## LiAuF6 [R-3]
r2SCAN meta-GGA results
phonon contribution to the Helmholtz free energy (T = 50 K): 57 meV atom⁻¹
phonon contribution to the Helmholtz free energy (T = 100 K): 55 meV atom⁻¹
phonon contribution to the Helmholtz free energy (T = 200 K): 42 meV atom⁻¹
phonon contribution to the Helmholtz free energy (T = 298 K): 22 meV atom⁻¹
phonon contribution to the Helmholtz free energy (T = 600 K): -79 meV atom⁻¹
phonon contribution to the Helmholtz free energy (T = 1000 K): -269 meV atom⁻¹

## AlNiDy3S7 [P63]
r2SCAN meta-GGA results
phonon contribution to the Helmholtz free energy (T = 50 K): 39 meV atom⁻¹
phonon contribution to the Helmholtz free energy (T = 100 K): 35 meV atom⁻¹
phonon contribution to the Helmholtz free energy (T = 200 K): 19 meV atom⁻¹
phonon contribution to the Helmholtz free energy (T = 298 K): -7 meV atom⁻¹
phonon contribution to the Helmholtz free energy (T = 600 K): -129 meV atom⁻¹
phonon contribution to the Helmholtz free energy (T = 1000 K): -349 meV atom⁻¹

## YCrO4F [C2/m]
r2SCAN meta-GGA results
phonon contribution to the Helmholtz free energy (T = 50 K): 70 meV atom⁻¹
phonon contribution to the Helmholtz free energy (T = 100 K): 68 meV atom⁻¹
phonon contribution to the Helmholtz free energy (T = 200 K): 57 meV atom⁻¹
phonon contribution to the Helmholtz free energy (T = 298 K): 39 meV atom⁻¹
phonon contribution to the Helmholtz free energy (T = 600 K): -54 meV atom⁻¹
phonon contribution to the Helmholtz free energy (T = 1000 K): -231 meV atom⁻¹

## orthorhombic Naples yellow [Ima2]
r2SCAN meta-GGA results
phonon contribution to the Helmholtz free energy (T = 50 K): 58 meV atom⁻¹
phonon contribution to the Helmholtz free energy (T = 100 K): 56 meV atom⁻¹
phonon contribution to the Helmholtz free energy (T = 200 K): 43 meV atom⁻¹
phonon contribution to the Helmholtz free energy (T = 298 K): 22 meV atom⁻¹
phonon contribution to the Helmholtz free energy (T = 600 K): -80 meV atom⁻¹
phonon contribution to the Helmholtz free energy (T = 1000 K): -272 meV atom⁻¹